DFT results

Q: What does r²SCAN+rVV10 give for orthorhombic In4AsP3 (space group #31)?
A: The lattice thermal conductivity along a at 300 K by the Boltzmann equation in r2SCAN is 37.07 W/(m K), the lattice thermal conductivity along b at 300 K by the Boltzmann equation in r2SCAN is 38.59 W/(m K), the lattice thermal conductivity along c at 300 K by the Boltzmann equation in r2SCAN is 34.71 W/(m K), the free path beyond which half of the heat is carried at 300 K by the Boltzmann equation in r2SCAN is 877.8 nm, the mean lattice thermal conductivity with one isotope of each element at 300 K by the Boltzmann equation in r2SCAN is 36.92 W/(m K) and the share of the heat-carrying phonons' scattering that is by four-phonon collisions at 300 K by the Boltzmann equation in r2SCAN is 27.1 %.